DFT results

1. CsNaMg2Sb2 [P4mm]: DFT (PBEsol) formation energy from the elements -0.53 eV per atom